r2SCAN meta-GGA predicts that the (1 0 0) Eu₅Pt₂ surface [C2/c] has a r2SCAN E_ads(CH₄, molecular) of -0.10 eV.

r2SCAN meta-GGA predicts that the (1 3 1) Pt₄AuZn surface [Cmmm] has a r2SCAN E_ads(CH₄, molecular) of -0.09 eV.

r2SCAN meta-GGA predicts that the (0 1 0) Rh₂CuZn₃ surface [Cmmm] has a r2SCAN E_ads(CH₄, molecular) of -0.08 eV.

r2SCAN meta-GGA predicts that the (1 0 2) Cu₂InGaS₄ surface [I4̄2m] has a r2SCAN E_ads(CH₄, molecular) of -0.13 eV.

r2SCAN meta-GGA gives the (1 0 0) HfTe₂ surface [Fd3̄m] a r2SCAN E_ads(CH₄, molecular) of -0.08 eV.

r2SCAN meta-GGA gives the (2 1 1) Cr3Si-type Nb₃Pt surface a r2SCAN E_ads(CH₄, molecular) of -0.34 eV.

r2SCAN meta-GGA gives the (101̄1) LiAcBi surface [P6̄m2] a r2SCAN E_ads(CH₄, molecular) of -0.48 eV.

r2SCAN meta-GGA gives the (1 1 1) FePd₇ surface [Fm3̄m] a r2SCAN E_ads(CH₄, molecular) of -0.10 eV.

r2SCAN meta-GGA gives the (1 1 0) Ag₂InBS₄ surface [I4̄] a r2SCAN E_ads(CH₄, molecular) of -0.13 eV.

r2SCAN meta-GGA predicts that the (0 0 1) Ag₂ZnSnTe₃S surface [Cm] has a r2SCAN E_ads(CH₄, molecular) of -0.07 eV.

r2SCAN meta-GGA gives the (1 1 0) In₂GeS surface [I4̄2d] a r2SCAN E_ads(CH₄, molecular) of -0.11 eV.

r2SCAN meta-GGA gives the (1 0 0) Y₇Te₂ surface [Pnma] a r2SCAN E_ads(CH₄, molecular) of -0.13 eV.

r2SCAN meta-GGA gives the (1 1 0) Th₃Ni₃Sb₄ surface [I4̄3d] a r2SCAN E_ads(CH₄, molecular) of -0.30 eV.

r2SCAN meta-GGA predicts that the (112̄1) LaAuIn surface [P6̄2m] has a r2SCAN E_ads(CH₄, molecular) of -0.21 eV.

r2SCAN meta-GGA predicts that the (112̄0) Hf₅Sn₂ surface [R3̄m] has a r2SCAN E_ads(CH₄, molecular) of -0.17 eV.

r2SCAN meta-GGA predicts that the (11-20) surface of ZnAlAsSe [R3m] has a r2SCAN E_ads(CH₄, molecular) of -0.09 eV.